Simulation summary

* barium aluminum tantalate [P4/mmm]: MACE-MPA-0 (machine-learned potential) lowest optical phonon at the zone centre (negative if imaginary) 56.89 cm⁻¹
* ordered Sb2S1.5Te1.5 [C2/m]: SevenNet-0+D3(BJ) (machine-learned potential) lowest optical phonon at the zone centre (negative if imaginary) -89.00 cm⁻¹
* ordered In0.5Ga0.5N [P3m1]: PET-OMat-S (machine-learned potential) lowest optical phonon at the zone centre (negative if imaginary) 111.4 cm⁻¹
* GaB3N2P2 [Imm2], ε_biax = +0.8% in the (010) plane: MACE-MPA-0+D3(BJ) (machine-learned potential) (remark: doubtful: it relaxed to a cell whose proportions differ from the given one's by over 8%) lowest optical phonon at the zone centre (negative if imaginary) -220.8 cm⁻¹
* α-zirconium [P63/mmc], ε_biax = +1% in the (10-10) plane: DFT (PBE) lowest optical phonon at the zone centre (negative if imaginary) 74.40 cm⁻¹
* ordered Mg0.5Cd0.5S [I-42d]: DFT (PBEsol) lowest optical phonon at the zone centre (negative if imaginary) 63.18 cm⁻¹, mean electronic relative permittivity 5.009, long-wavelength refractive index (mean over directions) 2.238, birefringence (extraordinary less ordinary index) 0.002
* Li6BSi2 [P-62m]: PET-OMat-S (machine-learned potential) lowest optical phonon at the zone centre (negative if imaginary) -100.9 cm⁻¹
* gold(I) bromide, atomically thin sheet, +1% equibiaxial in-plane strain: DFT (r2SCAN) lowest optical phonon at the zone centre (negative if imaginary) 34.41 cm⁻¹
* BaCo2PAs [I4mm]: SevenNet-0 (machine-learned potential) lowest optical phonon at the zone centre (negative if imaginary) 73.13 cm⁻¹
* zinc silicon nitride [P3m1], -0.5% uniaxial strain parallel to [0001]: PET-OMAD-S (machine-learned potential) lowest optical phonon at the zone centre (negative if imaginary) 181.1 cm⁻¹
* Ba2GaTaO6 [P4/mmm], +2.4% biaxial strain in the (100) plane: DFT (PBEsol) lowest optical phonon at the zone centre (negative if imaginary) -126.6 cm⁻¹
* Cd3Zn3As4 [P-42m]: PET-OMat-S (machine-learned potential) lowest optical phonon at the zone centre (negative if imaginary) -29.77 cm⁻¹